Sc5Zr4N10 (C2/m), (010)-oriented surface by PET-MAD -> MLIP molecular adsorption energy of H2O (MLIP-relaxed structures) -1.01 eV
Ti3V3Ge5 (C2/m), (010)-oriented surface by PET-MAD -> MLIP molecular adsorption energy of H2O (MLIP-relaxed structures) -1.05 eV
BiIn4Te3 (I4/mmm), (100)-oriented surface by PET-MAD -> MLIP molecular adsorption energy of H2O (MLIP-relaxed structures) -0.45 eV
ZrTi5N6 (C2/m), (131)-oriented surface by PET-MAD -> MLIP molecular adsorption energy of H2O (MLIP-relaxed structures) -0.79 eV
ZrTa2C3 (P-3m1), (10-12) surface by PET-MAD -> MLIP molecular adsorption energy of H2O (MLIP-relaxed structures) -0.76 eV
Ni20Sn3B6 (Fm-3m), (111) surface by PET-MAD -> MLIP molecular adsorption energy of H2O (MLIP-relaxed structures) -0.50 eV
TiTa2C3 (Immm), (103)-oriented surface by PET-MAD -> MLIP molecular adsorption energy of H2O (MLIP-relaxed structures) -0.71 eV
CaHgO2 (R-3m), (01-12)-oriented surface by PET-MAD -> MLIP molecular adsorption energy of H2O (MLIP-relaxed structures) -0.71 eV